Computed values

rhombohedral K2TlLaBr6 (R3) by r2SCAN+rVV10 shifted to the HSE06 gap -> refractive index n (λ → ∞) 1.75, optical dielectric constant 3.07, RI at 589 nm 1.79, Δn(λ → ∞) 0.016, birefringence at 589 nm 0.017, Abbe coefficient 27
1T-chromium diselenide by r2SCAN+rVV10 -> shortest Cr–Se distance 2.49 Å
monoclinic Sc5Hf (C2/m) by r²SCAN -> density of states at the Fermi level 1.28 per eV per atom
orthorhombic NiRhZn3 (Cmcm) by r²SCAN -> free-carrier plasma energy without interband screening 4.64 eV, lowest principal unscreened plasma frequency 4.49 eV, energy of the lowest plasmon mode 13.80 eV, Q_LSP (−ε′/ε″) at 633 nm 0.29, solar absorptance at zero transmittance 39 %, visible light transmittance of a 10 nm film 27 %
CsYCdCl6 (P312) by r2SCAN+rVV10 -> electron effective mass in the ab plane 0.74 m_e, electron effective mass along [001] 1.6 m_e
NH4YbP2O7 (P21/c) by r²SCAN -> effective mass of holes in a direction inclined at 13° to [101] 16 m_e, hole mass along the b-axis 19 m_e
orthorhombic GaNb3O9 (Pmc21) by r²SCAN -> number of electrons in occupied 4s states per Ga atom 0.5, occupied Ga 4s band center relative to the valence band maximum -5.65 eV, number of electrons in occupied 4p states per Ga atom 0.7, occupied Ga 4p band center relative to the valence band maximum -3.65 eV, number of electrons in occupied 4d states per Nb atom 2.5, occupied Nb 4d band center relative to the valence band maximum -3.43 eV
triclinic C27H26O5S (P1) by r2SCAN+rVV10 shifted to the HSE06 gap -> refractive index n (λ → ∞) 1.74, optical dielectric constant 3.03, RI at 589 nm 1.78, Δn(λ → ∞) 0.135, birefringence at 589 nm 0.152, Abbe coefficient 28
orthorhombic Ca2Au3 (Cmcm) by r²SCAN -> DOS at EF with SOC 0.40 per eV per atom
orthorhombic Mg2PdZn (Cmcm) by r²SCAN -> Vzz at the Mg nucleus -1.24 ×10²¹ V/m², EFG asymmetry parameter η at the Mg site 0.98, magnitude of the Mg quadrupole coupling constant 5.96 MHz, highest-frequency Mg NQR line 1.58 MHz, Vzz at the Pd nucleus 3.38 ×10²¹ V/m², EFG asymmetry parameter η at the Pd site 0.64
tetragonal Pd7SnTe2 (I4/mmm) by r²SCAN -> reflectivity for light of wavelength 450 nm 43 %, reflectivity for light of wavelength 550 nm 52 %, reflectivity for light of wavelength 633 nm 61 %, reflectivity for light of wavelength 650 nm 62 %
hexagonal SmCuSn (P63/mmc) by r²SCAN -> shortest Cu–Sn distance 2.60 Å, shortest Sm–Cu distance 3.25 Å